DFT results

| Compound | Symmetry | System | Method | Remark | Result |
|---|---|---|---|---|---|
| Sr₃CoIrO₆ | C2/c | - | r2SCAN+U | - | 1D u_rms(Sr) at 0 K 0.038 Å; 1D u_rms(Co) at 0 K 0.046 Å; 1D u_rms(Ir) at 0 K 0.026 Å; 1D u_rms(O) at 0 K 0.058 Å |
| HgAsP | P3m1 | holes | r2SCAN + spin-orbit coupling | The undoped crystal's own electrons and holes change the coefficient by 10 μV/K or more up to 10¹⁹ per cm³ at 600 K and up to 10¹⁹ at 900 K, and the second set's often at heavier doping and lower temperature too. Those values, of which some even have their sign reversed, hang on the gap, and on giving electrons and holes the same relaxation time. r2SCAN usually makes a gap too narrow. HSE06 gives these bands a gap of 0.61 eV | S (900 K, doping 1e+18 cm⁻³) -106 μV K⁻¹; S (900 K, doping 1e+19 cm⁻³) 106 μV K⁻¹; S (900 K, doping 1e+20 cm⁻³) 259 μV K⁻¹; S (900 K, doping 1e+21 cm⁻³) 110 μV K⁻¹ |
| HfSe₃ | P2₁/m | - | r2SCAN+rVV10 and r2SCAN | - | hole Fröhlich coupling constant 0.547; hole polaron stabilization energy 12 meV; polaron-renormalized hole effective mass 0.68 m_0; average ħω_LO 22 meV |
| Cs₂Co₃S₄ | Ibam | at 300 K | DFT (r2SCAN) | - | a-axis lattice thermal conductivity of a single 100 nm grain 2.1 W/m-K; b-axis κph within one 100 nm crystallite 2.0 W/m-K; single-grain lattice thermal conductivity κl (c axis, 100 nm grain) 0.86 W/m-K |
| β′-MoO3 | P21/c | at 600 K | DFT (r2SCAN) | - | lattice thermal conductivity along the a axis 4.6 W/m-K; κL along b 2.3 W/m-K; lattice thermal conductivity along the c axis 3.0 W/m-K |
| LaIr₂Ge₂ | P4/nmm | - | DFT (r2SCAN) | - | 1D u_rms(La) at 298 K 0.081 Å; 1D u_rms(Ir) at 298 K 0.074 Å; 1D u_rms(Ge) at 298 K 0.076 Å |
| langasite-type Sr₃Ga₃TaSi₂O₁₄ | - | at 300 K | DFT (r2SCAN) | - | median mean free path of heat carriers 12 nm; median velocity of the phonons responsible for heat conduction 2.5 km/s; median lifetime of the phonons responsible for heat conduction 6.0 ps |
| orthorhombic NiGe | - | - | DFT (r2SCAN) | - | upper limit of the phonon spectrum 284 cm⁻¹; arithmetic mean of the phonon frequencies 185 cm⁻¹; θD (from mean phonon frequency) 355 K; width of the widest forbidden frequency range between phonon bands 0 cm⁻¹; ZPE 34.5 meV per atom; heat capacity per unit mass at constant volume and 298 K 0.354 J g⁻¹ K⁻¹ |